{"compound": "hexagonal Sb2Ge3O9", "space_group": "No. 176", "system": "atomically thin sheet, 1-layer slab", "method": "HSE06@PBE", "electron affinity [eV]": 1.74}
{"compound": "theta-Al2O3", "system": "(100)-oriented surface, film thickness 17.4 Å", "method": "MS2", "electron affinity [eV]": 2.37, "expt.": "Al2O3 (phase not stated): electron affinity = 1.92 eV"}
{"compound": "alpha-SnO", "system": "atomically thin sheet, 1-layer slab", "method": "r2SCAN+rVV10", "electron affinity [eV]": 2.44, "expt.": "SnO (P4/nmm): electron affinity = 3.8 eV (printed film about 4 nm thick, UPS)"}
{"compound": "cubic BN", "space_group": "No. 216", "system": "(110)-oriented surface, film thickness 7.7 Å", "method": "DFT (LDA)", "electron affinity [eV]": 4.61, "expt.": "BN (cubic, F-43m): electron affinity = -0.3 eV"}
{"compound": "orthorhombic TiO2", "space_group": "No. 62", "system": "(010)-oriented surface, film thickness 3.8 Å", "method": "DFT-PBE", "electron affinity [eV]": 4.23, "expt.": "TiO2 (rutile, P42/mnm): electron affinity = 3.9 eV (approximate)"}
{"compound": "Li2CuO2", "space_group": "Immm", "system": "(010) surface, 5.6 Å film", "method": "DFT-r2SCAN", "electron affinity [eV]": 3.09}
{"compound": "trigonal ordered Cd0.5Hg0.5Se0.5Te0.5", "space_group": "No. 156", "system": "(11-20)-oriented surface, film thickness 8.9 Å", "method": "DFT-PBE", "electron affinity [eV]": 4.27}
{"compound": "ordered GaSe0.5S0.5", "system": "atomically thin sheet", "method": "DFT (LDA)", "remark": "doubtful", "electron affinity [eV]": 4.05}